Calculated properties

* ordered Ta0.5Nb0.5O2 (space group Cmmm): r2SCAN (remark: doubtful: it includes the strain energy of another functional's geometry) formation energy -2.78 eV/atom
* AlB7N6As2 (space group Pm): PBE+D3(BJ) formation energy -0.58 eV/atom
* ordered Ge0.25Si0.75O2 (space group Immm): PW91 (remark: doubtful: it includes the strain energy of another functional's geometry) formation energy -2.39 eV/atom
* Ni2Ag3Sn2 (space group Pnma): PBE formation energy -0.02 eV/atom
* RbTaO3 (space group Pm-3m): LDA formation energy -2.95 eV/atom
* TlGeBrI2 (space group Cm): PBE formation energy -0.67 eV/atom
* Dy2TbCoAu2 (space group P21/m): PBE formation energy -0.62 eV/atom
* Mg2LaCu9 (space group P6_3/mmc): PBE+D4 (remark: doubtful: it includes the strain energy of another functional's geometry) formation energy -0.06 eV/atom
* Hf4Zr2CS5 (space group Cm): PBE formation energy -1.36 eV/atom
* Gd3Ni4Si2P2 (space group Immm): PBE+U formation energy -0.97 eV/atom
* RuAl5Cu (space group P-6m2): SevenNet-0 (machine-learned potential) formation energy -0.20 eV/atom
* Ca3VCAs2 (space group P-6m2): MACE-MPA-0 (machine-learned potential) formation energy -0.24 eV/atom